Formula, Space group, Theory, Excess of the least direct gap over the band gap by HSE06 with spin-orbit coupling [eV], Narrowing of HSE06's band gap by spin-orbit coupling [eV]
pyrochlore bismuth pyrotitanate, -, HSE06 with spin-orbit coupling, 0.00, 0.52
pyrochlore Bi2Sn2O7, Fd-3m, HSE06 with spin-orbit coupling, 0.31, 0.46